Calculated properties

Ca2Ag9Sn (R-3m) / DFT (r2SCAN) / energy of formation -0.1 eV per atom
CaU2O7 (R-3m) / DFT (r2SCAN) / energy of formation -3.4 eV per atom